Computed values

TM predicts that an isolated sheet of SbAsO3 (space group P2_1/c, No. 14) (layer count 3) has an ionisation energy of 5.9 eV.
PBEsol predicts that a neutral vacancy on the In sublattice in Au6In2Sn intermetallic (space group C2/m, No. 12) (27-atom supercell, elemental reference states) (remark: doubtful) has a defect formation energy of 1.0 eV.
r2SCAN predicts that a neutral vacancy on the O sublattice in potassium barium bismuth oxide (KBa4Bi3O) (space group I4/mcm, No. 140) (supercell of 36 atoms) has a net μ_spin per cell of 0.000 μ_B and a highest spin magnetic moment among all atomic sites of 0.071 μ_B.
HSE12s predicts that a (100)-oriented surface of Mg3Rh2Zn4 intermetallic (space group C2/m, No. 12) (d_slab = 12.5 Å) has a work function Φ of 3.7 eV.
r2SCAN predicts that Cu replacing Mg (site 2 of 3) in BaCa2Mg9 intermetallic (space group C2/m, No. 12) (1 of 27 replaced) has a ΔE_sub of 0.4 eV.
r2SCAN+SOC predicts that Bi replacing Mo (site 3 of 3) in hafnium molybdenum nitride (HfMoN2) (space group P312, No. 149) (1 of 9 replaced) has a mean density of states in a window of roughly ±0.4 eV centred on E_F of 0.318 states/eV per atom.
PBEsol+DMFT gives a (100)-oriented film of Mn2Ga5 intermetallic (thickness t ≈ 9 Å) a maximum PM-phase persistent d-shell moment of 3.117 μ_B and a max. d-shell μ_inst of 3.353 μ_B.
HSE06 gives Pt replacing Ni in CoNi2Cu3Al6 intermetallic (space group Cmmm, No. 65) (1 of 4 replaced) (remark: doubtful) a net μ_spin per cell of 2.359 μ_B and a highest spin magnetic moment among all atomic sites of 1.437 μ_B.
PBEsol+DMFT gives Sn replacing vanadium (12-fold site) in LaVOSe2 (space group C2/m, No. 12) (1 of 6 replaced) a maximum PM-phase persistent d-shell moment of 2.353 μ_B and a max. d-shell μ_inst of 2.660 μ_B.
r2SCAN gives an ordered Mg0.25Zn0.75Rh(11-20) slab (space group R-3m, No. 166) (d_slab = 8.5 Å) an average nearest-neighbor distance of 2.559 Å, a distance between the top and bottom atomic planes of the slab of 6.777 Å and a shortest interatomic distance d_min of 2.522 Å.
HISS predicts that the (110) surface of LiGaSi (space group F-43m) (22.6 Å film) has a calculated smallest direct gap of 0.554 eV.
HSE06+D3 gives an isolated sheet of SnTeS4 (space group P2/m, No. 10) (layer count 4) a cleaving energy of 0.2 J/m^2.
r2SCAN predicts that a neutral Mg-on-In antisite in Mg3Rh2PdIn3 (space group P-62m) (27-atom cell) has a mean density of states in a window of roughly ±0.4 eV centred on E_F of 0.420 states/eV per atom.
LDA gives the (311) surface of L12 Pt3Sn (space group Pm-3m) (4.8 Å film) a work function Φ of 5.2 eV.
HSE06 predicts that Ge replacing Fe (site 1 of 2) in 6H-BaFeO3 (1 of 6 replaced) has a mean density of states in a window of roughly ±0.4 eV centred on E_F of 0.118 states/eV per atom, a degree of spin polarisation around E_F of 87.24 %, a net μ_spin per cell of 20 μ_B and a highest spin magnetic moment among all atomic sites of 4.077 μ_B.
HSE06 predicts that a neutral In-on-Sn antisite in Cu4In3Sn (space group Pmm2) (32-atom cell) has a mean density of states in a window of roughly ±0.4 eV centred on E_F of 0.265 states/eV per atom.
WC gives magnesium zinc silicide (Mg2ZnSi) (space group Amm2, No. 38) a mean density of states in a window of roughly ±0.2 eV centred on E_F of 0.274 states/eV per atom and a mean Fermi velocity ⟨v_F⟩ of 8.945 10⁵ m/s.
r2SCAN predicts that a substitutional Cr impurity in fcc Ir (1 of 27 replaced) has a ΔE_sub of -0.8 eV.
PBEsol predicts that a (11-20)-oriented surface of Ti4TaRu3Cu2 intermetallic (space group R3m, No. 160) (d_slab = 8.7 Å) has a work function Φ of 4.4 eV.
SevenNet-0 (machine-learned potential) predicts that MgPt2Zn2Ga2 intermetallic (space group R-3m, No. 166) has a lowest zone-center optical phonon frequency (negative if imaginary) of 32.55 1/cm.
PBEsol predicts that Co replacing Ni in iron nickel arsenide (FeNiAs) (space group P-62m, No. 189) (1 of 9 replaced) (remark: not the ground state) has a mean density of states in a window of roughly ±0.4 eV centred on E_F of 0.829 states/eV per atom, a degree of spin polarisation around E_F of -52.22 %, a net μ_spin per cell of 13.22 μ_B and a highest spin magnetic moment among all atomic sites of 1.729 μ_B.
SOGGA11 predicts that a neutral native Ba interstitial in Ba2PtZn3Ga4 intermetallic (space group P-4m2, No. 115) (30-atom supercell, elemental reference states) (remark: doubtful: it includes the strain energy of another functional's geometry) has a defect formation energy of 3.9 eV.
r2SCAN+D3(BJ) gives Zr replacing Bi in kawazulite (Bi2Te2Se) (1 of 14 replaced) a lattice parameter a of 4.318 Å, a c of 30.65 Å, an average distance from the impurity site to the 6 nearest atoms of 2.838 Å and a volume change per atom of -0.389 %.
SevenNet-0 (machine-learned potential) predicts that a neutral vacancy on the In sublattice (6-fold site) in Ba3Mg2In7 intermetallic (space group C2/m, No. 12) (36-atom supercell, elemental reference states) has a defect formation energy of 0.7 eV.
r2SCAN gives a (001)-oriented film of ruthenium gallium oxide (RuGaO4) (approximately 8 Å in thickness, {101}-oriented in the parent tetragonal frame, selenium in place of the outermost oxygen) a mean density of states in a window of roughly ±0.2 eV centred on E_F of 0.406 states/eV per atom.
PET-MAD-S 1.6 (machine-learned potential) predicts that Cd replacing Mg (14-fold site) in magnesium lanthanum germanide (Mg3La4Ge) (space group P4/mmm, No. 123) (1 of 12 replaced) has a ΔE_sub of -0.5 eV.
HSE06 gives the (11-20) surface of CdZn4Se2Te3 (space group R3m) (8.4 Å film) a calculated smallest direct gap of 2.505 eV.
PBEsol predicts that a (100)-oriented surface of RhCo2Pt intermetallic (space group I-4m2, No. 119) (d_slab = 5.5 Å) has a surface energy σ of 2.7 J/m^2.
PBEsol predicts that RbPO3 (space group P2_1/c, No. 14) has a calculated largest gap near E_F of 5.278 eV and a calculated occupied-unoccupied gap of 5.278 eV.
HSE06 gives a neutral Ge vacancy in GeSe2 (space group I-42d) (30-atom cell) a calculated largest gap near E_F of 2.655 eV and a calculated occupied-unoccupied gap of 2.655 eV. Experimentally, undoped GeSe2 (amorphous) has an optical gap of 2.2 eV (optical absorption).
PBEsol gives the (100) surface of K5H4F (space group Immm) (3.9 Å film) a calculated smallest direct gap of 2.810 eV.
PBEsol predicts that Au replacing Ag in lithium silver gallium sulfide (LiAgGa2S4) (space group I-4, No. 82) (1 of 4 replaced) has a ΔE_sub of 0.5 eV.